Calculated properties

compound, functional, remark, migration barrier of the pair of substitutional Cl and a vacancy on Rh sites (along [1-10]) [eV], migration barrier of the pair of substitutional Cl and a vacancy on Rh sites (along [33-2]) [eV], migration barrier of the Cl interstitial or interstitialcy (along [1-10]) [eV], migration barrier of the Cl interstitial or interstitialcy (along [33-2]) [eV]
Cl grain-boundary diffusion in the Σ = 11 (113)[11̄0] symmetric tilt GB of FCC Rh, DFT-r2SCAN, this method missed its lab check, 1.66, 2.22, 0.95, 1.41